## Cu(111) with an adatom, reaction Cu* + HI(g) + PMe3(g) → CuI(PMe3)(g) + 0.5 H2(g) at the added Cu atom (originally bonded to 3 Cu), 1.37 nm² cell
RPBE//r²SCAN+rVV10 results
remark: not checked against measurements
overall ΔE per removed atom: -1.52 eV

## amorphous HfO₂ with 6.7 OH/nm², reaction O-H* + ZrCp(NMe2)3 → O-Zr(C5H5)(NMe2)2* + HNMe2 (first ligand exchange), 1.19 nm² cell
RPBE//r²SCAN+rVV10 results
remark: r2SCAN+rVV10 missed its lab check on barriers; a barrierless path may exist; one patch of a glass that a learned potential made
barrier height referenced to the adsorbed state: 0.18 eV
TS energy vs. separated reactants: 0.93 eV

## perovskite SrTiO3 with 1 Ba for Sr in 4 formula units, (001) film at -1% biaxial strain, space group P4mm, pseudocubic axes a ≤ b
PBEsol results
remark: not checked against measurements; for one orientation of the dopants; the cell is polar, so this may be a frozen ferroelectric's response; its symmetry isn't settled; omits the quantum motion that keeps real SrTiO3 non-polar; includes local shifts around the defects
ionic polarization calculated from formal charges: 18.5 μC cm⁻²

## gas-phase reaction Re(CF3)(CO)5 → Re(CO)5 + CF3
ωB97M-V//PBE0-D3(BJ) results
bond dissociation enthalpy (BDE) at 298 K: 297.0 kJ/mol
reaction Gibbs free energy at 298 K and 1 bar: 246 kJ/mol
reaction Gibbs free energy at 500 K and 1 bar: 210 kJ/mol
reaction Gibbs free energy at 700 K and 1 bar: 175 kJ/mol

## the reaction Mo(NH3)F5* → Mo(NH2)(HF)F4* on Mo/N-terminated β-Mo2N(001)
r²SCAN+rVV10//rev-vdW-DF2 results
remark: the same calculation in rev-vdW-DF2 missed its lab check; may include the slab's own magnetism; a reactant or product has no intact minimum; further bonds break past the saddle
barrier height from the adsorbed reactant to the transition state: 0.41 eV

## dimerized Si(100)-(2×1) surface saturated with one Cl atom per dimer atom, reaction Cl* + AsH3 → AsH2* + HCl, 1.18 nm² cell
HSE06-D3(BJ)//r²SCAN+rVV10 results
remark: r2SCAN+rVV10 missed its lab check on barriers
surface reaction barrier starting from the adsorbed state: 1.01 eV
apparent activation energy relative to the separated reactants: 0.81 eV

## e + TeO₂Cl₂ → O + TeOCl₂+ + 2e (dissociative ionization, gas phase)
CCSD(T)//ωB97X-D3(BJ) results
remark: not checked against measurements
reaction threshold energy from thermochemistry at 0 K: 12.53 eV

## a shorted capacitor of tetragonal (P4mm) PbTiO3 (001) between Pt(001) electrodes, 17 cation planes thick, ending in TiO2, fcc Pt strained to fit the film, abrupt single-domain model, with Hf in place of all the outermost cations at its top interface, at the top electrode
PBEsol with a finer k-mesh on r²SCAN+rVV10 geometries results
remark: the same calculation in r2SCAN+rVV10 missed its lab check; a band edge may be pinned at the Fermi level; includes any change in the interface's bonding
ΔφBn on switching P from pointing toward the electrode to pointing away from it: -0.96 eV

## the gas-phase reaction Si(CH3)3(N(CH3)2) + Si(NH2)(OSiH3)3 → Si(CH3)3(NHSi(OSiH3)3) + HN(CH3)2, second reactant: a molecular model of an amino group on oxide; surface modeled: silicon oxynitride
ωB97X-D3(BJ) results
d(Si–N) of the new bond in the first product: 1.75 Å
Mayer bond index for the Si-N bond formed in the first product: 1.01
Si Hirshfeld charge (reaction site, first product): 0.43 e
new H–N bond length in the second product: 1.01 Å
Mayer bond index for the H-N bond formed in the second product: 0.98

## missing O atom with N added, near the boundary of amorphous SiO₂ on amorphous InGaZnO₄ (model 2), 6.6 Å into the amorphous InGaZnO4 from interface 1
r2SCAN results
remark: one site in one model; a metastable level in HSE06; the glass itself may hold the carrier; a nearby site is lower; a lower state of another sort isn't counted; includes a wider rearrangement of the stack; the same calculation in HSE06 missed its lab check
Et − Ev (+2/+1), a-InGaZnO₄: 0.80 eV
Et − Ev (+1/0), a-InGaZnO₄: 0.35 eV

## product complex of the gas-phase reaction Ru(dmpd)2 + Si(NH2)4 → Ru(NHSi(NH2)3)(dmpd) + Hdmpd, singlet; second reactant: a molecular model of an amino group; surface modeled: silicon nitride; Hdmpd: 2,4-dimethyl-1,3-pentadiene, dmpd: 2,4-dimethylpentadienyl
PW6B95-D3(BJ)//ωB97X-D3(BJ) results
remark: not checked against measurements
298 K enthalpy referenced to the isolated reactants: 65.0 kJ/mol

## surface reaction CH₃C(C)CHC(C)CH(ads) + O(ads) → CH₃C(C)CHC(C)C(ads) + OH(ads) on Ru(0001)
r²SCAN+rVV10//rev-vdW-DF2 results
remark: not checked against measurements
reaction energy at infinite separation of the adsorbed species: 0.77 eV